First-principles data

Crystal & Symmetry & System & Method & Result & experiment \\
\hline
NaNbO3 & R3c & - & r²SCAN+rVV10 & formation enthalpy -2.78 eV atom⁻¹ & NaNbO3 (Pbcm): formation enthalpy = -1315.9 kJ/mol (298 K) \\
BaAg₂GeS₄ & No. 121 & - & an optimally tuned hybrid (PBE-based, with a spin-orbit correction) & offset of the lowest direct gap above the band gap, calculated with the optimally tuned hybrid 0.44 eV & - \\
Cs₂Ca₆Au₂PbSb₃ & No. 107 & - & r²SCAN+rVV10 & bulk modulus K 29 GPa & - \\
PaVO5 & P21/c & (001) surface & DFT-r2SCAN & surface energy σ 0.79 J m-2 & - \\
Rb₂NaLiSr₄I₁₂ & No. 12 & - & r²SCAN+rVV10 & formation enthalpy -1.77 eV atom⁻¹ & - \\
HoBeSi & No. 194 & - & DFT-r2SCAN & atomic volume 17.2 Å³/atom & - \\
Si25C23 & P3m1 & - & DFT-r2SCAN & atomic volume 10.7 Å³/atom & - \\
ThHf₂₄Si₇O₆₄ & No. 111 & - & DFT-r2SCAN & formation enthalpy -3.60 eV atom⁻¹ & - \\
MoAs & No. 187 & - & DFT-r2SCAN & bulk modulus K 196 GPa & - \\
Si₉P₄S₁₂ & No. 217 & - & DFT-r2SCAN & shear modulus μ 15 GPa; tensile modulus 39 GPa & - \\
2H-TaSe₂ & - & - & r²SCAN+rVV10 & equilibrium crystal shape (ECS) elongation 1; Wulff area ratio A_{hkl}/A_total for the dominant form 70 % & - \\
CaNiP2O7 & P-1 & - & r²SCAN+U & ρ 3.64 g/cm3; energy above the convex hull of competing phases 5 meV/atom & - \\
ReGaSi & No. 43 & - & DFT-r2SCAN & atomic volume 13.6 Å³/atom & - \\
Bi₂In₃O₈ & No. 12 & - & DFT-r2SCAN & shear modulus μ 33 GPa; tensile modulus 90 GPa & - \\
W₃SeS₅ & No. 9 & - & DFT-HSE06 & calculated min. direct gap 1.68 eV & - \\
TiO(NO₃)₂ & No. 36 & - & r²SCAN+U+rVV10 & bulk modulus K 29 GPa & - \\